Simulation summary

We ran HSE06, on the structure from r²SCAN+rVV10 on LiPF6 (R-3) and found that its ε∞ (HSE06) is 1.68.
We ran r²SCAN with independent particles and HSE06's gap, where absorption reaches 1 per μm on SnWO4 (C2/c) (remark: by direct transitions alone, 0.07 eV above the indirect gap) and found that its absorption onset (α = 1 μm⁻¹) is 3.49 eV.
When Ag1 Ba1 F1 Te1 (P4/nmm) is calculated with r2SCAN meta-GGA, the net magnetization is 0.0 μB/atom.
We ran r²SCAN+rVV10 on ThCr2Si2-type BaNi2As2 and found that its net magnetization is 0.0 μB/atom.